DFT results

compound & case & theory & remark & result \\
\hline
InGaZnO4 in the amorphous phase & O atom (neighbours Ga at 1.83 Å (which has 4 O), Zn at 1.87 Å (4 O), Zn at 2.05 Å (5 O), Zn at 2.24 Å (5 O); 3.67 Å from the defect) at an O vacancy holding one H (charge -1; as H on metal; the missing O was bonded to 2 In and 1 Zn; nearest metals In at 2.0 Å, In at 2.1 Å, Zn at 2.4 Å, Ga at 2.8 Å and Ga at 2.9 Å) & r²SCAN ΔSCF & not checked against measurements; a learned potential made the glass; metals trap two of the electrons, and in HSE06 such forms are almost never as stable as charge +1; without the cell's charged background, about 0.2 eV higher per unit of positive charge & core-level O 1s binding-energy shift (relative to its element's mean in the defect-free film) -0.20 eV \\
a-Al2O3/a-InGa3Zn2O8 stack & O atom (bonded to 2 Ga at 1.88 to 2.13 Å, 1 Al at 1.94 Å and 1 In at 2.42 Å; 2.8 Å from the defect's centre; 0.2 Å into the amorphous InGa3Zn2O8 from the interface) at an O vacancy with added Cl (charge +1; 0.8 Å into the amorphous InGa3Zn2O8 from the interface) in a stack & PBEsol ΔSCF on HSE06 geometries & atoms' shifts narrowly missed their lab check; one small model of the interface & core-level O 1s binding-energy shift (relative to the same atom without the defect) 0.48 eV; initial-state part of the O 1s shift (relative to the same atom without the defect) 0.57 eV; final-state (screening) part of the O 1s shift (relative to the same atom without the defect) -0.09 eV \\
(001) silicon with HfO2 over an interlayer of SiO2 & O atom (bonded to 1 Si at 1.61 Å and 1 Hf at 2.01 Å with an angle of 141°; 0.1 Å into the amorphous SiO2 from the SiO2/HfO2 interface nearest the channel's lower face) in a stack & HSE06 ΔSCF & atoms' shifts narrowly missed their lab check; one small model of the interface & core-level O 1s binding-energy shift (relative to the mean line inside the amorphous SiO2 on the channel's upper face) -1.35 eV \\
In-Zn-O in the amorphous phase (In:Zn at. ratio 1:1) & O atom (of a hydroxyl; neighbours Zn at 1.96 Å (which has 5 O), Zn at 2.05 Å (4 O), In at 2.25 Å (5 O); H at 0.976 Å; 0.98 Å from the defect) at interstitial H (charge +1; as a hydroxyl; nearest metals Zn at 2.3 Å, Zn at 2.5 Å, In at 2.7 Å, Zn at 2.7 Å and In at 2.9 Å) & LAK ΔSCF on r²SCAN geometries & a learned potential made the glass; includes a lasting rearrangement of the glass; without the cell's charged background, about 0.2 eV higher per unit of positive charge & core-level O 1s binding-energy shift (relative to its element's mean in the defect-free film) 2.18 eV \\
non-crystalline SiO2 carrying 4.1 OH per nm² of surface & O atom (in a molecule with no bond to the surface; bonded to H and C; donating an H bond to O) of intact adsorbed hexafluoroacetylacetone (enol), surface coverage 0.69 nm⁻² & r²SCAN ΔSCF on r²SCAN+rVV10 geometries & not checked against measurements; one small patch, and a learned potential made the glass; the surface is metastable, as it has a lower form & core-level O 1s binding-energy shift (relative to O bonded to H and C in gaseous Hhfac) -0.45 eV; initial-state part of the O 1s shift (relative to O bonded to H and C in gaseous Hhfac) 0.22 eV; final-state (screening) part of the O 1s shift (relative to O bonded to H and C in gaseous Hhfac) -0.67 eV \\
Ga2O3 in the amorphous phase & O atom (neighbours Ga at 1.87 Å (which has 4 O), Ga at 1.88 Å (5 O), Ga at 1.89 Å (4 O); 2.4 Å from the defect) at an O vacancy (charge 0; the missing O was bonded to 4 Ga; nearest metals Ga at 1.5 Å, Ga at 1.8 Å, Ga at 2.3 Å, Ga at 2.3 Å and Ga at 3.4 Å) & HSE06 ΔSCF on r²SCAN geometries & not checked against measurements; a learned potential made the glass & core-level O 1s binding-energy shift (relative to its element's mean in the defect-free film) 0.48 eV \\
monoclinic HfO2(001) between TaN(001) electrodes & O atom (bonded to 3 Hf at 2.11 to 2.53 Å and 1 Ta at 2.23 Å; 2.2 Å into the monoclinic HfO2(001) from the electrode's outer plane) in a stack & LAK ΔSCF on r²SCAN geometries & atoms' shifts narrowly missed their lab check; one small model of the interface; the stack has a lower, rebuilt form; the shift's zero is unsure by a few tenths of an eV & core-level O 1s binding-energy shift (relative to the mean line 3 to 5.5 Å from the metal in the monoclinic HfO2(001)) 0.29 eV \\
bare RuAl(110) surface & O atom (bonded to C and Si, and to Ru of the surface) of intact adsorbed Si(OEt)4, surface coverage 1.00 nm⁻² & RPBE ΔSCF on r²SCAN+rVV10 geometries & not checked against measurements; at best metastable, as a reacted form is lower & core-level O 1s binding-energy shift (relative to O bonded to C and Si in gaseous Si(OEt)4, after adding the adsorbate-free surface's work function) -0.95 eV \\